First-principles data

Ge1 Hf3 O8 (P-43m, cubic) | PBEsol | Hill shear modulus 99.75 GPa | Hill-averaged Young's modulus 263.9 GPa | stiffness matrix element C11 421.1 GPa | stiffness matrix element C12 162.2 GPa | stiffness matrix element C44 83.70 GPa
Al4 Ba1 Ga3 (P4/mmm, tetragonal) | PET-OMat-S (machine-learned potential) | Hill shear modulus 34.09 GPa | Hill-averaged Young's modulus 84.42 GPa | stiffness matrix element C11 86.87 GPa | stiffness matrix element C12 35.20 GPa | stiffness matrix element C13 36.50 GPa | stiffness matrix element C33 94.00 GPa
Co1 Fe1 Ni4 Pt2 (C222, orthorhombic) | PET-OMat-S (machine-learned potential) | Hill shear modulus 92.50 GPa | Hill-averaged Young's modulus 218.9 GPa | highest Γ-point phonon frequency of the simulation cell 266.2 cm^-1 | alloy formation enthalpy from the I-4m2 parent compounds CoPtNi2 and FePtNi2 0.497 meV/atom | Poisson's ratio (Hill) 0.183 | longitudinal acoustic velocity (polycrystalline average) 4.348 km s⁻¹
F6 Sr1 Th1 (Fm-3m, cubic) | PBEsol | Hill shear modulus 16.66 GPa | Hill-averaged Young's modulus 44.66 GPa | stiffness matrix element C11 123.8 GPa | stiffness matrix element C12 8.04 GPa | stiffness matrix element C44 4.66 GPa